DFT results

alpha-alane (aluminum hydride) (under uniaxial strain of +1% in the [0001] direction) was studied in r²SCAN, where its lowest optical phonon frequency at Γ (imaginary shown as negative) equals 321.8 cm⁻¹.
the nickel aluminum carbide Ni9Al3C (No. 123) was studied in GGA-PBE, where its D(E) averaged from about 0.4 eV below to about 0.4 eV above EF equals 0.641 states/eV per atom.
intermetallic Li2IrGa (No. 216) was studied in GGA-PBEsol, where its D(E) averaged from about 0.2 eV below to about 0.2 eV above EF equals 0.292 states/eV per atom, its mean Fermi speed equals 8.236 10⁵ m/s, its direction-averaged Drude plasma frequency equals 6.511 eV and its ρ × λ (directional average) equals 10.26 10⁻¹⁶ Ω m².
zinc metastannate (No. 12) was studied in r²SCAN, where its heat of formation equals -1.73 eV per atom.
Sn3Ge2Si (No. 8) (under uniaxial strain of -3.6% in the [100] direction, other dimensions fixed) was studied in PET-MAD-S 1.6 (machine-learned potential), where its ΔE vs. the undeformed cell equals 11.41 meV per atom and its uniaxial normal stress (compression negative) equals -3.711 GPa.
intermetallic Cu3Ni (No. 221) was studied in GGA-PBE, where its single-crystal elastic constant C44 equals 83.60 GPa, its Poisson's ratio (Hill) equals 0.349, its longitudinal sound velocity vl (polycrystalline) equals 5.008 km s⁻¹, its polycrystalline transverse sound velocity equals 2.414 km s⁻¹ and its Debye temperature ΘD from the average sound velocity equals 356.4 K.
intermetallic LiMgPdCd (No. 216) was studied in GGA-PBE, where its cell volume per atom equals 17.2 Å3/atom.
the scandium gallium aluminum nitride ScGa2AlN4 (No. 8) was studied in GGA-PBE, where its average distance from the Sc site to its 4 nearest neighbors equals 2.064 angstrom.
intermetallic Co2Pd (No. 164) (+1.5% biaxial strain in (0001), no Poisson relaxation) was studied in LDA, where its net magnetization equals 1.22 μB/atom.
Within PBE0, paraguanajuatite (bismuth selenide) (+3% biaxial strain in (0001), no Poisson relaxation) is found to have a calculated E_gap of 1.09 eV. Measurements on unstrained Bi2Se3 (tetradymite, R-3m) find a band gap of 0.27 eV (298 K).
cubic perovskite CsHgCl3 was studied in SCAN, where its calculated E_gap equals 0.00 eV.
intermetallic HfZr5Au2Ag (No. 42) (+4.5% biaxial strain in (001), no Poisson relaxation) was studied in r²SCAN, where its average nearest-neighbor distance equals 3.002 angstrom, its minimum first-shell coordination distance d_min of Ag equals 3.037 angstrom and its maximum first-shell bond length around silver equals 3.311 angstrom.
NaLiP2F12 (No. 166) was studied in vdW-DF-cx, where its calculated minimum direct band gap equals 7.283 eV.
intermetallic Au2CuSn3 (No. 12) (+1.5% biaxial strain in (001), no Poisson relaxation) was studied in GGA-PBE, where its D(E) averaged from about 0.4 eV below to about 0.4 eV above EF equals 0.395 states/eV per atom, its ΔE vs. the undeformed cell equals 4.425 meV per atom and its ⟨σ∥⟩ (tension positive) equals 2.262 GPa.
intermetallic Li3Mg (No. 225) was studied in GGA-PBE, where its lowest optical phonon frequency at Γ (imaginary shown as negative) equals 217.0 cm⁻¹.
diamond-cubic germanium was studied in LDA, where its Poisson's ratio (Hill) equals 0.199, its estimated Vickers hardness (empirical correlation) equals 8.268 GPa, its longitudinal sound velocity vl (polycrystalline) equals 5.137 km s⁻¹, its polycrystalline transverse sound velocity equals 3.150 km s⁻¹ and its Debye temperature ΘD from the average sound velocity equals 370.2 K. Measurements on it find a Poisson's ratio of 0.278 (diamond cubic, 125 to 375 K), a microindentation hardness of 800 kgf/mm² (single crystal), a longitudinal speed of sound of 5.18 km/s (293 K), a transverse speed of sound of 3.2 km/s (cubic) and a Debye temperature of 370 K (diamond structure, approximate value).